First-principles data

## N adatom on fcc Rh(110), one per surface cell, surface unit cell of area 123 Å²
LAK + Boltzmann transport results
remark: the same calculation in r2SCAN missed its lab check
diffuseness 1 - p of electron scattering (share of drift momentum lost, 0 if specular): 0.608
added resistivity times thickness per surface of a thick film (averaged over current directions): 3.61 μΩ cm nm
added resistivity times thickness per surface of a thick film (current along [1-10]): 3.04 μΩ cm nm
added resistivity times thickness per surface of a thick film (current along [001]): 4.18 μΩ cm nm
diffuse-scattering cross-section per defect: 10.4 Å²
rise in resistivity times thickness over the clean surface's, scaled to one defect per nm²: 0.62 μΩ cm nm

## Ru(0001) surface of hcp Ru with one chemisorbed F atom per cell, surface unit cell of area 101 Å²
LAK + Boltzmann transport results
remark: the same calculation in r2SCAN missed its lab check
diffuseness 1 - p of electron scattering (share of drift momentum lost, 0 if specular): 0.154
added resistivity times thickness per surface of a thick film: 1.10 μΩ cm nm
diffuse-scattering cross-section per defect: 12.0 Å²
rise in resistivity times thickness over the clean surface's, scaled to one defect per nm²: 0.86 μΩ cm nm

## Si-terminated C54 TiSi2(010) with a flat, clean surface, cut with its top layer 0.72 Å above the next (Ti) layer, primitive surface cell, with a the shortest axis and c the longest
PBEsol + Boltzmann transport results
remark: the same calculation in r2SCAN missed its lab check on pure metals; the bare face reconstructs in a wider cell
diffuseness 1 - p of electron scattering (share of drift momentum lost, 0 if specular): 0.250
added resistivity times thickness per surface of a thick film (averaged over current directions): 4.85 μΩ cm nm
added resistivity times thickness per surface of a thick film (current along [100]): 1.73 μΩ cm nm
added resistivity times thickness per surface of a thick film (current along [001]): 8.01 μΩ cm nm
diffuseness 1 - p of electron scattering (share of drift momentum lost, 0 if specular) (before relaxation): 0.171
added resistivity times thickness per surface of a thick film (if it were fully diffuse): 19.38 μΩ cm nm

## aluminum-terminated Os$_2$Al$_3$-type Ru$_2$Al$_3$(001) with an atomically flat, uncontaminated surface, termination whose next layer down is (Ru) at a depth of 1.51 Å, minimal surface unit cell
LAK + Boltzmann transport results
remark: the same calculation in r2SCAN missed its lab check on pure metals
diffuseness 1 - p of electron scattering (share of drift momentum lost, 0 if specular): 0.004
added resistivity times thickness per surface of a thick film: 0.07 μΩ cm nm
diffuseness 1 - p of electron scattering (share of drift momentum lost, 0 if specular) (before relaxation): 0.003
added resistivity times thickness per surface of a thick film (if it were fully diffuse): 17.52 μΩ cm nm